r²SCAN predicts that the (001) surface of LiInNb3Cl9 (P-1) (ending in In over Cl, from the bulk band edges) has an electron affinity χ of 4.06 eV. r²SCAN+rVV10 with HSE06 band edges predicts that a Se-for-Cl substitution in orthorhombic ScOCl (scandium oxychloride) (Pmmn) (remark: further charges may be stable) has a number of unpaired spins in charge state +3 of 0.00, a number of unpaired spins in charge state 0 of 1 and a number of unpaired spins in charge state -1 of 0.00.